Calculated properties

With WC, we obtain for Hg2ZnSe2Te [Immm] a volume of 22.9 Å³/atom.
Calculations on a nanosheet of Bi3SbTe6 (biaxial strain ε∥ = +3.2%) with PET-OMat-S (machine-learned potential) yield an energy relative to the unstrained cell of 12.91 meV/atom and a mean in-plane stress, positive in tension of 1.814 N/m.
With rev-vdW-DF2, we obtain for ZnPbS2 [P4mm] (at 2 GPa) (remark: doubtful) a density of states within about 0.2 eV of the Fermi level of 0.140 states/eV per atom.
With PBEsol, we obtain for Y2Ti2O3S3 [P-4m2] a density of states within about 0.2 eV of the Fermi level of 0.555 states/eV per atom, a spin polarisation near the Fermi level of -9.78 % and a largest spin moment on one atom of 0.141 μB.